DFT results

At the RPBE level, Re_1 on Fe(100) shows a distance to the closest Fe atom at the transition state for the easiest surface hop of 2.18 Å, a saddle-point height over the outermost atom of the clean surface, lowest-energy hopping path of 0.94 Å, a q_Bader at the saddle point of the easiest hop of -0.31 e and an adatom local spin magnetic moment, magnitude, by Hirshfeld analysis at the saddle of the minimum-barrier hop of 1.33 μB.